We ran r²SCAN+D4 on Rb3OI (11-20) [P6_3/mmc, no. 194] (7.7 Å thin film) and found that its surface formation energy is 0.16 J/m2.

We ran DFT-HSE06 on the (110) surface of Pd2NiAu [P4/mmm] (5.9 Å film) (remark: doubtful: it includes the strain energy of another functional's geometry) and found that its surface formation energy is 1.19 J/m2.